compound & space group & case & functional & remark & result \\
\hline
Al$_{2}$CoF$_{9}$ & P$\bar{3}$m1 & neutral aluminum vacancy defect, 36-site supercell & DFT-r2SCAN & - & mean outward relaxation of the nearest neighbours around the defect 0.092 Å; maximum host-atom displacement 0.130 Å \\
gahnite (zinc aluminate) & - & vanadium dopant on an aluminum site, 1 of 8 replaced & MGGAC & - & total spin magnetic moment of the cell 2.006 μ_B; maximum site-projected spin moment 1.852 μ_B \\
Bi$_{2}$SbSe$_{3}$ & P$\bar{3}$m1 & neutral bismuth interstitial, 36-atom supercell, elemental reference states & HSE06+D3(BJ) & doubtful: it includes the strain energy of another functional's geometry & defect formation energy 1.49 eV \\
Pd4As & P-421c & (001) surface, 8.5 Å film & DFT-PBEsol & - & specific surface energy 1.71 J m-2 \\
6R-tantalum disulfide & - & copper dopant on a tantalum site (site 1 of 2), 1 of 8 replaced & DFT-r2SCAN & - & D(E) averaged from about 0.4 eV below to about 0.4 eV above E$_{F}$ 0.481 states/eV per atom \\
Ga$_{2}$InLa$_{4}$ & R$\bar{3}$m & - & DFT (LDA) & - & D(E) averaged from about 0.4 eV below to about 0.4 eV above E$_{F}$ 0.956 states/eV per atom \\
Pt$_{4}$Ta$_{4}$SiGe$_{3}$ & Cm & - & DFT-r2SCAN & - & average distance d$_{avg}$ from Ge to the 11 nearest atoms 2.811 Å; average distance d$_{avg}$ from Si to the 11 nearest atoms 2.799 Å \\
Sb$_{2}$SSe$_{2}$ & R3m & - & r²SCAN+rVV10 & - & effective mass of electrons 0.21 m0 \\